Simulation summary

Q: What does DD-RSH-CAM+SOC give for Al2Ga2BP5 (space group R3m, rhombohedral)?
A: The theoretical smallest direct gap is 1.665 eV.

Q: What does PET-OMAD-S (machine-learned potential) give for chalcopyrite BeSiAs2 (space group I-42d, tetragonal)?
A: The elastic constant C44 is 66.44 GPa, the highest zone-centre vibration of the computed cell is 557.7 cm⁻¹, the Poisson's ratio (Hill average) is 0.224, the longitudinal speed of sound in a polycrystal is 5.930 km/s, the transverse speed of sound in a polycrystal is 3.538 km/s and the elastic Debye temperature is 438.4 K.

Q: What does r2SCAN+SOC give for NbSr2O4 (space group I4/mmm, tetragonal) (under uniaxial strain of +2% in the [110] direction)?
A: The density of states within about 0.2 eV of the Fermi level is 0.421 states/eV per atom, the energy relative to the unstrained cell is 2.386 meV/atom and the uniaxial stress, positive in tension is 2.617 GPa.

Task: estimate the DFT (LDA) result for PbMgC4N4S4 (space group I-4, tetragonal) (remark: doubtful: it relaxed to a cell whose proportions differ from the given one's by over 8%).
Answer: mean electron mass 1.76 m_e

Task: estimate the DFT (r2SCAN) result for Hg3Cd2Se5 (space group R3m, rhombohedral).
Answer: energy of formation -0.46 eV/atom

Task: estimate the hybrid DFT (HSE06) result for Al2Ga5As4Sb3 (space group R3m, rhombohedral) (under biaxial strain of -1% in the (10-10) plane).
Answer: volume 25.1 Å³/atom

Task: estimate the hybrid DFT (HSE06) result for AlGaZn2Sc (space group Imm2, orthorhombic).
Answer: density of states within about 0.2 eV of the Fermi level 0.196 states/eV per atom

Task: estimate the DFT (r2SCAN) result for PtNiMnSc (space group F-43m, cubic).
Answer: net moment 1.23 μB/atom

Q: What does DFT-PBEsol give for Au3Ir (space group Pm-3m, cubic)?
A: The volume is 16.2 Å³/atom.

Task: estimate the DFT-PBEsol result for In2AgAsSe2 (space group I-4m2, tetragonal) (remark: without LO-TO splitting).
Answer: top optical phonon 216 cm-1

Q: What does hybrid DFT (HSE06) give for Cu2PbO3 (space group Cmmm, orthorhombic) (at the lattice parameters of BaCu2O3)?
A: The density of states within about 0.2 eV of the Fermi level is 0.226 states/eV per atom.

Q: What does MACE-MPA-0 (machine-learned potential) give for Ca2O2Cl3 (space group C2/m, monoclinic) (uniaxial [100] strain of -3%, laterally clamped) (remark: doubtful: it relaxed to a cell whose proportions differ from the given one's by over 8%; without LO-TO splitting)?
A: The top optical phonon is 1079 cm-1.

Task: estimate the DFT (LDA) result for Cd3BeTe4 (space group Amm2, orthorhombic).
Answer: theoretical smallest direct gap 0.775 eV

Task: estimate the DFT (r2SCAN) result for AlYAs2 (space group P3m1, trigonal).
Answer: mean electron mass 0.14 m_e

Q: What does DFT (r2SCAN) give for SrZn (space group R-3m)?
A: The resistivity from phonons at 300 K (in the basal plane) is 29.31 μΩ cm, the resistivity from phonons at 300 K (along c) is 30.73 μΩ cm, the electron-phonon coupling constant λ is 0.423 and the electrons' mean free path at 300 K is 6.657 nm.

Q: What does DFT (r2SCAN) give for antiperovskite SnSr3O?
A: The highest zone-centre vibration of the computed cell is 328.5 cm⁻¹.

Q: What does rVV10 give for ZrHf4S9Te (space group P3m1, trigonal) (under uniaxial strain of -1.5% in the [11-20] direction)?
A: The density of states within about 0.4 eV of the Fermi level is 0.195 states/eV per atom, the energy relative to the unstrained cell is 1.896 meV/atom and the uniaxial stress, positive in tension is -1.798 GPa.

Q: What does DFT-PBEsol give for Cu4PtHf (space group F-43m, cubic) (remark: without LO-TO splitting)?
A: The top optical phonon is 362 cm-1.

Task: estimate the DFT-PBEsol result for 2H-InAs (uniaxial [0001] strain of +1.6%, laterally clamped).
Answer: lowest optical phonon at the zone centre (negative if imaginary) 40.41 cm⁻¹

Task: estimate the r2SCAN+D3(BJ)+SOC result for SnRaLiNaSe4 (space group I-4, tetragonal) (under uniaxial strain of +2.4% in the [001] direction).
Answer: volume 29.2 Å³/atom

Q: What does vdW-DF3-opt1 give for KHI2 (space group I4/mcm) (+3% biaxial strain in the (001) plane, other dimensions held) (remark: without LO-TO splitting)?
A: The top optical phonon is 786 cm-1.

Q: What does hybrid DFT (HSE06) give for AgBa2As (space group R-3m, rhombohedral)?
A: The mean electron mass is 0.33 m_e.

Task: estimate the DFT (LDA) result for Li2Rb2TeSe (space group Imma, orthorhombic) (under uniaxial strain of +2% in the [001] direction).
Answer: volume 27.4 Å³/atom

Task: estimate the HSE12 result for Cu6ZrSc (space group P4/mmm, tetragonal).
Answer: density of states within about 0.2 eV of the Fermi level 0.559 states/eV per atom